Compound & Space group & System & Method & Remark & Magnetic moment [μ_B/atom] \\
\hline
Fe2Co & P-3m1 & +3% biaxial strain in the (0001) plane & DFT-LDA & - & 2.29 \\
CsRb3Fe2O4 & Amm2 & - & DFT (PBEsol) & - & 0.80 \\
Hf2Cu3Ga & R-3m & - & PBEsol+SOC & doubtful: a missing or small moment may come from starting with too little spin, or none & 0.00 \\
Ni2PdIn & P4/mmm & on the lattice of Ni2AuIn & SCAN & - & 0.21 \\